atomic Cl adsorbed on α-quartz SiO2(10-10) with 7.6 vicinal silanols per nm², surface concentration 0.76E14 cm-2 | r2SCAN+rVV10 (remark: this method missed its lab check) | E_ads (negative for stable adsorption): -0.47 eV | energy of adsorption from half an isolated Cl2 molecule: 0.84 eV